{"formula": "hydroxylated (101) surface of α-cristobalite SiO2, 4.9 OH nm⁻², all single silanols", "case": "reaction O-AlMe(OiPr)* → O-AlHMe* + Me2C=O (β-hydride elimination; following O-H* + AlMe2(OiPr) → O-AlMe(OiPr)* + CH4; the grafted Al is bonded to one O and one OH of the surface), 1.63 nm² surface cell", "xc": "ωB97M-V//r2SCAN+rVV10", "remark": "not checked against measurements; a higher saddle may lie on the way", "activation energy barrier (E_a) [eV]": 2.51, "reverse activation energy from the adsorbed products [eV]": 0.65, "E_a,overall incl. desorption (largest energy increase from any state to a later one) [eV]": 2.71}
{"formula": "clean Si(111)-2×2 with adatoms", "case": "reaction SiH3CH3(g) → SiH3* + CH3* (dissociative adsorption; SiH3 goes to the Si rest atom and CH3 to the Si adatom) at an adatom and the nearest rest atom (bare Si and bare Si), 1.54 nm² supercell", "xc": "RPBE//r2SCAN+rVV10", "remark": "r2SCAN+rVV10 missed its lab check on barriers", "intrinsic activation energy (adsorbed state to transition state) [eV]": 1.28, "transition-state energy relative to the separated reactants [eV]": 1.41, "E_a (reverse) [eV]": 2.79, "overall energy barrier (largest rise from any state to a subsequent one) [eV]": 1.41}
{"formula": "Si0.5Ge0.5(100)-(2×1), with one Cl on each dimer atom", "case": "etch step (*Si)GeCl3 → *SiCl + GeCl2(g) (GeCl2 leaving; once the site has reacted with 2 Cl2), at a site where one Ge atom starts bonded to Cl at 2.17, Cl at 2.17, Cl at 2.17, Si at 2.52 Å, 1.22 nm² cell", "xc": "HSE06-D3(BJ)//r2SCAN+rVV10 with a ωB97M-V cluster correction", "remark": "r2SCAN+rVV10 missed its lab check on barriers; includes the strain of a crowded layer; one random arrangement of the alloy", "E_act relative to an intermediate state [eV]": 0.15, "reverse activation energy from the adsorbed products [eV]": 1.15, "E_a,overall (largest rise from any state to a later one, incl. desorption) [eV]": 0.45}
{"formula": "bare Si(001)-(2×1) surface, biaxial strain −3.0%", "case": "reaction As (adatom) + Si (top layer) → As (top layer) + Si (adatom) (an adatom's exchange into the top layer), 2.22 nm² surface cell", "xc": "rev-vdW-DF2//r2SCAN+rVV10", "remark": "not checked against measurements; a bare dimer is flat rather than buckled in some state", "activation energy barrier (E_a) [eV]": 0.94, "energy barrier of the reverse step [eV]": 0.99, "overall energy barrier (largest rise from any state to a later one) [eV]": 0.94}
{"formula": "bare (111) face of copper", "case": "reaction CH3S* + H2 → MeSH + H* at a full inhibitor layer of methanethiol (bound by MeSH → CH3S* + ½ H2; 6.1 per nm²), 1.48 nm² supercell", "xc": "optB88-vdW//r2SCAN+rVV10", "remark": "r2SCAN+rVV10 missed its lab check on layers' densities and losses; a higher saddle may lie on the way", "barrier height measured from the adsorbed state [eV]": 1.08, "transition-state energy relative to the separated reactants [eV]": 1.01}
{"formula": "β-Si3N4(0001) surface with 6.0 NH2/nm² and 6.0 NH/nm²", "case": "reaction N-H* + SiH(NMe2)3 → N-Si(NMe2)3* + H2 (first ligand exchange), 1.50 nm² surface cell", "xc": "ωB97M-V//r2SCAN+rVV10 with a CCSD(T) cluster correction", "remark": "r2SCAN+rVV10 missed its lab check on barriers", "ΔE‡ (from the adsorbed state) [eV]": 2.18, "transition-state energy relative to the separated reactants [eV]": 1.49, "reverse activation energy from the adsorbed products [eV]": 1.77}
{"formula": "amorphous HfO2 with 6.7 F per nm²", "case": "etch step *HfF5 + HCl(g) → *HfF5-Cl + H (on 1 O) (HCl splitting its H-Cl bond), at a site where one Hf atom starts bonded to F at 1.89, F at 2.06, F at 2.09, F at 2.15, F at 2.16, O at 1.96 Å, 1.19 nm² cell", "xc": "ωB97M-V//r2SCAN+rVV10", "remark": "not checked against measurements; one patch of a glass that a learned potential made; one site of one small amorphous model; the surface is metastable, as it has a lower form", "barrier height measured from the adsorbed state [eV]": 0.36, "transition-state energy relative to the separated reactants [eV]": 0.01, "E_b,rev [eV]": 0.38, "overall barrier (largest rise from any state to a later one) [eV]": 0.36}
{"formula": "Ru(0001) with its terrace covered by 4.0 F per nm²", "case": "etch step *RuO + *F → RuOF(g) (the Ru is an adatom, and takes F from the terrace), 1.01 nm² surface cell", "xc": "RPBE//r2SCAN+rVV10", "remark": "not checked against measurements; a higher saddle may lie on the way; a structure isn't fully relaxed; its electronic state is in doubt", "forward activation energy [eV]": 0.61, "reverse activation energy from the adsorbed products [eV]": 0.56}